reaction Mo((CH3)3CN)(N(CH3)2)2* → Mo((CH3)3CN)(N(CH3)2)* + N(CH3)2* on Mo(111); harmonic transition-state theory on rev-vdW-DF2 (remark: this method missed its lab check on barriers); decadic logarithm of the forward rate coefficient in s⁻¹ at 200 °C: 11.0; decadic logarithm of the forward rate coefficient in s⁻¹ at 300 °C: 11.3; decadic logarithm of the forward rate coefficient in s⁻¹ at 400 °C: 11.5; base-10 logarithm of the per-site reverse rate constant in s⁻¹ at 300 °C and unit coverages: 4.6
elementary step CHCH(O)CHCHC* + * → CCHCHCHO* + CH* on W(110); harmonic transition-state theory on optB88-vdW//rev-vdW-DF2 (remark: the same calculation in rev-vdW-DF2 missed its lab check on barriers); decadic logarithm of the forward rate coefficient in s⁻¹ at 200 °C: 9.6; decadic logarithm of the forward rate coefficient in s⁻¹ at 300 °C: 10.3; decadic logarithm of the forward rate coefficient in s⁻¹ at 400 °C: 10.7; base-10 logarithm of the per-site reverse rate constant in s⁻¹ at 300 °C and unit coverages: 0.1
CH₂C(C)O(ads) → CHC(C)O(ads) + H(ads) on the Rh(211) surface; harmonic transition-state theory on RPBE//rev-vdW-DF2; decadic logarithm of the forward rate coefficient in s⁻¹ at 200 °C: 8.0; decadic logarithm of the forward rate coefficient in s⁻¹ at 300 °C: 9.0; decadic logarithm of the forward rate coefficient in s⁻¹ at 400 °C: 9.8; base-10 logarithm of the per-site reverse rate constant in s⁻¹ at 300 °C and unit coverages: 7.0
conversion of ZnI* + H* to Zn* + HI* over the copper (111) surface; harmonic transition-state theory on optB88-vdW//rev-vdW-DF2 (remark: the same calculation in rev-vdW-DF2 missed its lab check on barriers; a lower minimum lies just before the saddle; only an estimate, as no saddle converged); base-10 logarithm of the per-site forward rate constant in s⁻¹ at 200 °C and unit coverages: -0.7; base-10 logarithm of the per-site forward rate constant in s⁻¹ at 300 °C and unit coverages: 1.9; base-10 logarithm of the per-site forward rate constant in s⁻¹ at 400 °C and unit coverages: 3.8
reaction Sc(acac)2* → Sc(CH3C(O)CHC(CH2)O)(acac)* + H* on Al/Sc-terminated Al3Sc(111), acac: acetylacetonate; harmonic transition-state theory on optB88-vdW//rev-vdW-DF2 (remark: the same calculation in rev-vdW-DF2 missed its lab check on barriers); decadic logarithm of the forward rate coefficient in s⁻¹ at 200 °C: 8.0; decadic logarithm of the forward rate coefficient in s⁻¹ at 300 °C: 9.0; decadic logarithm of the forward rate coefficient in s⁻¹ at 400 °C: 9.6; base-10 logarithm of the per-site reverse rate constant in s⁻¹ at 300 °C and unit coverages: 6.0
elementary step *Ti(CH₃CH(CH₃)O)3 → *Ti(CH₃CH(CH₃)O)2 + *CH₃CH(CH₃)O over the Al-terminated Al₃Ti (110) facet; harmonic transition-state theory on r²SCAN+rVV10//rev-vdW-DF2 (remark: the same calculation in rev-vdW-DF2 missed its lab check on barriers; may include the slab's own magnetism); decadic logarithm of the forward rate coefficient in s⁻¹ at 200 °C: 2.5; decadic logarithm of the forward rate coefficient in s⁻¹ at 300 °C: 4.2; decadic logarithm of the forward rate coefficient in s⁻¹ at 400 °C: 5.4; base-10 logarithm of the per-site reverse rate constant in s⁻¹ at 300 °C and unit coverages: 7.6
the reaction CH3CH2C* → CH3CHC* + H* on Ir(211); harmonic transition-state theory on RPBE//rev-vdW-DF2; decadic logarithm of the forward rate coefficient in s⁻¹ at 200 °C: 7.6; decadic logarithm of the forward rate coefficient in s⁻¹ at 300 °C: 8.5; decadic logarithm of the forward rate coefficient in s⁻¹ at 400 °C: 9.1; base-10 logarithm of the per-site reverse rate constant in s⁻¹ at 300 °C and unit coverages: 6.4
dissociation of adsorbed N(CH₃)₂ into CH₃NCH₂* and H* on Si-terminated NiSi₂(111); harmonic transition-state theory on RPBE//rev-vdW-DF2; decadic logarithm of the forward rate coefficient in s⁻¹ at 200 °C: 2.8; decadic logarithm of the forward rate coefficient in s⁻¹ at 300 °C: 4.5; decadic logarithm of the forward rate coefficient in s⁻¹ at 400 °C: 5.7; base-10 logarithm of the per-site reverse rate constant in s⁻¹ at 300 °C and unit coverages: 9.6
cyclo[C(CHCH₂)CHCHCHCH]* + O* → cyclo[C(CHCH)CHCHCHCH]* + OH* on Ru(0001); harmonic transition-state theory on RPBE//rev-vdW-DF2; base-10 logarithm of the per-site forward rate constant in s⁻¹ at 200 °C and unit coverages: -3.1; base-10 logarithm of the per-site forward rate constant in s⁻¹ at 300 °C and unit coverages: -0.2; base-10 logarithm of the per-site forward rate constant in s⁻¹ at 400 °C and unit coverages: 1.8; base-10 logarithm of the per-site reverse rate constant in s⁻¹ at 300 °C and unit coverages: 4.1
loss of one Cl atom from adsorbed WO₂Cl to the surface, forming WO₂* and Cl*, on Si-terminated WSi₂(112) in the tetragonal phase; harmonic transition-state theory on RPBE//rev-vdW-DF2 (remark: the saddle has no imaginary mode on a rigid slab; the surface itself rearranges); decadic logarithm of the forward rate coefficient in s⁻¹ at 200 °C: 7.6; decadic logarithm of the forward rate coefficient in s⁻¹ at 300 °C: 8.4; decadic logarithm of the forward rate coefficient in s⁻¹ at 400 °C: 9.0
CH₃OH* → CH₂OH* + H* on the N-terminated ε-TaN(101̄1) surface; harmonic transition-state theory on r²SCAN+rVV10//rev-vdW-DF2 (remark: the same calculation in rev-vdW-DF2 missed its lab check on barriers); decadic logarithm of the forward rate coefficient in s⁻¹ at 200 °C: 4.7; decadic logarithm of the forward rate coefficient in s⁻¹ at 300 °C: 5.9; decadic logarithm of the forward rate coefficient in s⁻¹ at 400 °C: 6.8; base-10 logarithm of the per-site reverse rate constant in s⁻¹ at 300 °C and unit coverages: -0.2; log10 of the probability of reaction per surface impingement from the gas at 300 °C: 0.0
CH₃CCHC(CH₃)O(a) → CH₃CCHCCH₃(a) + O(a) on CoSi(100)-Co/Si; harmonic transition-state theory on optB88-vdW//rev-vdW-DF2 (remark: the same calculation in rev-vdW-DF2 missed its lab check on barriers); decadic logarithm of the forward rate coefficient in s⁻¹ at 200 °C: 7.8; decadic logarithm of the forward rate coefficient in s⁻¹ at 300 °C: 8.8; decadic logarithm of the forward rate coefficient in s⁻¹ at 400 °C: 9.4; base-10 logarithm of the per-site reverse rate constant in s⁻¹ at 300 °C and unit coverages: 7.2
δ-Ni₂Si(100) (axes b < a < c), Ni-terminated: cyclo[CH(CH₂CH₃)CH₂CH₂CH₂CH₂]* → cyclo[C(CH₂CH₃)CH₂CH₂CH₂CH₂]* + H*; harmonic transition-state theory on r²SCAN+rVV10//rev-vdW-DF2 (remark: the same calculation in rev-vdW-DF2 missed its lab check on barriers); decadic logarithm of the forward rate coefficient in s⁻¹ at 200 °C: 4.2; decadic logarithm of the forward rate coefficient in s⁻¹ at 300 °C: 5.6; decadic logarithm of the forward rate coefficient in s⁻¹ at 400 °C: 6.5; base-10 logarithm of the per-site reverse rate constant in s⁻¹ at 300 °C and unit coverages: 7.4; log10 of the probability of reaction per surface impingement from the gas at 300 °C: -2.4
the reaction SiBrCl3* → SiCl3* + Br* on Si-terminated Mo3Si(110); harmonic transition-state theory on rev-vdW-DF2 (remark: this method missed its lab check on barriers; an adsorbed state has a lower form, perhaps behind a barrier; DFT didn't follow the whole path); decadic logarithm of the forward rate coefficient in s⁻¹ at 200 °C: 10.6; decadic logarithm of the forward rate coefficient in s⁻¹ at 300 °C: 10.9; decadic logarithm of the forward rate coefficient in s⁻¹ at 400 °C: 11.1
reaction MoH(Cp)* → MoH* + (Cp)* on Mo/N-terminated β-Mo2N(001); harmonic transition-state theory on r²SCAN+rVV10//rev-vdW-DF2 (remark: the same calculation in rev-vdW-DF2 missed its lab check on barriers; only an estimate, as no saddle converged); decadic logarithm of the forward rate coefficient in s⁻¹ at 200 °C: -3.4; decadic logarithm of the forward rate coefficient in s⁻¹ at 300 °C: -0.6; decadic logarithm of the forward rate coefficient in s⁻¹ at 400 °C: 1.4; base-10 logarithm of the per-site reverse rate constant in s⁻¹ at 300 °C and unit coverages: 8.5
SiI₃N(CH₃)₂* → SiI₂N(CH₃)₂* + I* on the Si-terminated C54-TiSi₂(111) surface; harmonic transition-state theory on optB88-vdW//rev-vdW-DF2 (remark: the same calculation in rev-vdW-DF2 missed its lab check on barriers); decadic logarithm of the forward rate coefficient in s⁻¹ at 200 °C: 9.2; decadic logarithm of the forward rate coefficient in s⁻¹ at 300 °C: 9.7; decadic logarithm of the forward rate coefficient in s⁻¹ at 400 °C: 10.1; base-10 logarithm of the per-site reverse rate constant in s⁻¹ at 300 °C and unit coverages: -0.5; log10 of the probability of reaction per surface impingement from the gas at 300 °C: -0.6